First-principles data

compound & symmetry & case & functional & remark & result \\
\hline
AsGaSe2Te & R3m & - & PBE+D3(BJ) & - & density 6.065 g/cm³; mean distance to the nearest neighbour 2.684 Å; lattice constant a 3.854 Å; lattice constant c 27.48 Å; mean distance from the As site to its 6 nearest neighbours 2.728 Å \\
Ca3HfZr2O9 & Cmmm & - & DFT (PBEsol) & - & density 5.064 g/cm³; mean distance to the nearest neighbour 2.138 Å; lattice constant a 5.795 Å; lattice constant b 17.47 Å; lattice constant c 4.049 Å; mean distance from the Ca site to its first shell of neighbours 2.855 Å \\
ordered Si0.5Ge0.5 & P-3m1 & +0.8% biaxial strain in the (11-20) plane & GFN1-xTB (tight binding) & - & volume 23.3 Å³/atom \\
K2TaNbO6 & Fm-3m & - & DFT (PBE) & - & volume 13.0 Å³/atom \\
TiZr3O8 & C222 & - & MACE-MPA-0+D3(BJ) (machine-learned potential) & - & formation energy -3.42 eV/atom \\
SnGe2SiO8 & Pmmm & +0.75% biaxial strain in the (001) plane & DFT (PBE) & without LO-TO splitting & highest zone-center phonon 827 cm-1 \\
SnPtS4 & P2/m & - & DFT (PBE) & - & hole mass (harmonic mean over directions) 0.535 m_e \\
Sn2NCl & R-3m & - & optB88-vdW & - & theoretical band gap 0.00 eV \\